In₅Co₂Zr₄ in No. 10 was studied in r²SCAN, where its occupation n_4d per Zr atom equals 3.1, its mean energy of the filled zirconium 4d states measured from the Fermi level equals -2.07 eV, its occupation n_3d per Co atom equals 7.8, its mean energy of the filled cobalt 3d states measured from the Fermi level equals -2.20 eV, its occupation n_5s per In atom equals 1.1 and its mean energy of the filled indium 5s states measured from the Fermi level equals -5.90 eV. Ba3LaO4 in C2/m was studied in r²SCAN, where its C44 equals 41.8 GPa, its C55 equals 42.2 GPa, its C66 equals 46.0 GPa, its C15 equals -2.1 GPa, its C25 equals -5.6 GPa and its C35 equals 1.0 GPa. ZnPd₂Ba₂ in No. 15 was studied in r²SCAN, where its Ba 5d projected DOS at the Fermi level (states/eV per Ba atom) equals 0.78, its Pd 4d projected DOS at the Fermi level (states/eV per Pd atom) equals 0.16 and its Zn 3d projected DOS at the Fermi level (states/eV per Zn atom) equals 0.007. Within r²SCAN, CuLi₂F₅ in No. 15 is found to have an effective mass of holes in the b direction of 13 m_0 and a hole effective mass at 19° from the a* axis of 22 m_0. Ru₂FeO₆ in No. 136 was studied in r2SCAN+U, where its net magnetization equals 0.00 Bohr magnetons per atom. Within r²SCAN, Sc2RhIrGa4 in Amm2 is found to have a DOS at the Fermi level (SOC included) of 0.55 per eV per atom. Within r2SCAN+rVV10, EuKGeS₄ in No. 4 is found to have an optical absorption per unit volume of a small spherical particle in water between 400 and 700 nm of 1.3 μm²/μm³ and an optical absorption per unit volume of a small spherical particle in water between 700 and 1350 nm of 4.6 μm²/μm³. Within r²SCAN, ordered Hf₀.₂₅Zr₀.₇₅Ru in No. 47 is found to have a DOS at the Fermi level (SOC included) of 0.22 per eV per atom and an atomization energy per atom with SOC of 6.66 eV per atom.